Simulation summary

CdHgS2 (#115) / PET-OMAD-S (machine-learned potential) / volume 25.0 Å³/atom
YScInN3 (#47), neutral vacant In site (site 2 of 2), 24-atom cell / DFT (PBE) / mean outward shift of the defect site's first shell of neighbours 0.093 Å / largest shift of a host atom 0.116 Å
NaMgVO4 (#63) / DFT (PBE) / volume 12.3 Å³/atom
Au3Bi (100) (#59), 7.0 Å film / DFT (PBE) / density of states within about 0.2 eV of the Fermi level 0.440 states/eV per atom
Hg2Zn3S4Se (11-20) (#160), 4.0 Å film / DFT (PBE) / electron affinity 3.38 eV
Pt4SeS7 (P3m1) / PBE+D3(BJ) (remark: doubtful: it relaxed to a cell whose proportions differ from the given one's by over 8%) / bulk modulus 62 GPa
B20 MnGe / DFT (PBEsol) / volume 12.8 Å³/atom
NbVC (P3m1) / DFT (PBEsol) / volume 12.3 Å³/atom
K6Si2O7 (#14), neutral vacant K site (site 2 of 3), 30-atom cell, from the pure elements / MACE-MPA-0+D3(BJ) (machine-learned potential) / formation energy 2.22 eV
LaMgSi (#109) / DFT (LDA) / lattice constant a 4.336 Å / lattice constant c 15.40 Å / density 4.390 g/cm³ / mean distance to the nearest neighbour 2.792 Å / shortest distance between two atoms 2.528 Å
Ca3MgF8 (#221) / AM05 (remark: doubtful: the cell and its end members may not have kept one structure) / energy of mixing from CaF2 and MgF2 in the Fm-3m structure 28.87 meV/atom
wurtzite ZnTe (P63mc), (11-20) surface, 6.4 Å film / PET-OMat-S (machine-learned potential) / surface energy 0.21 J/m2 [measured: ZnTe (F-43m): surface energy = 0.56 J/m² ((110) face, fracture energy, fracture experiments)]
Ti2TaNbC4 (#160), neutral Ti on the Nb site, 32-atom cell / rev-vdW-DF2 / density of states within about 0.4 eV of the Fermi level 0.292 states/eV per atom
HfSnO4 (100) (#65), 13.4 Å film / MACE-MPA-0 (machine-learned potential) / surface energy 0.87 J/m2
L12 TiCo3 (Pm-3m), (111) surface, 6.1 Å film / DFT (PBE) (remark: doubtful: it includes the strain energy of another functional's geometry) / surface energy 2.28 J/m2
FeCoNi (#107), neutral vacant Ni site, 27-atom cell, from the pure elements / SevenNet-0 (machine-learned potential) (remark: doubtful: it relaxed to a cell whose proportions differ from the given one's by over 8%) / formation energy 1.01 eV